Calculated properties

The band of the bend of SeH bonded to Hf (mixed with the torsion of OH bonded to Si; one mode per cell) at the reacting site after the step O-HfCl3* + H2Se → O-HfCl2(SeH)* + HCl (earlier: HfCl4 binds at O-H and loses Cl as HCl) on SiO2(101) (α-cristobalite, 4.9 single silanols/nm²) (computational cell 1.6 nm² in area) was studied in rev-vdW-DF2 (remark: not checked against measurements; the product may have lower forms; less sure, as it couples to atoms that were held), where its integrated IR absorption intensity per cell, polarised along the surface normal equals 1.0 km/mol.